DFT results

Q: What does r²SCAN+U+rVV10 give for delafossite cuprous ferrite?
A: The energy gain of the most stable spin configuration, collinear or otherwise, over ferromagnetic alignment is 11 meV per magnetic atom.

Task: estimate the r²SCAN result for orthorhombic calcium ferrate(IV) (CaFeO3) [No. 62].
Answer: energy gain of the most stable spin configuration, collinear or otherwise, over ferromagnetic alignment 0.0 meV per magnetic atom

Task: estimate the r²SCAN result for Sc2Fe3Al [P63/mmc].
Answer: energy gain of the most stable spin configuration, collinear or otherwise, over ferromagnetic alignment 22 meV per magnetic atom